{"formula": "Bi3SbTe6", "sg": "Cm", "case": "sheet, 2 layers", "xc": "HSE06@PBE", "electron affinity [eV]": 4.2}
{"formula": "dhcp palladium", "case": "(10-10)-oriented surface, slab thickness = 7.1 Å", "experimental value": "Pd (Fm-3m): work function = 5.22 eV (polycrystal, photoelectric effect)", "xc": "PBE", "work function [eV]": 5.2}